Cs2KLa3TeSe5 [Cm, no. 8] by HSE06 (remark: doubtful: it includes the strain energy of another functional's geometry) -> energy of mixing ΔE_mix (reference states: Cs2KLa3Te6 and Cs2KLa3Se6, both in space group C2/m) 5.526 meV per atom